First-principles data

With r²SCAN, we obtain for BaZn2AsN (Cmcm) a theoretical density of 6.21 g/cm³, an atomisation energy per atom of 3.06 eV atom⁻¹ and a D(EF) of 0.001 per eV per atom. Calculations on Sn2Nb2O7 (C2/c) with HSE06 yield a theoretical minimum direct energy gap of 3.22 eV and a theoretical density of 5.27 g/cm³.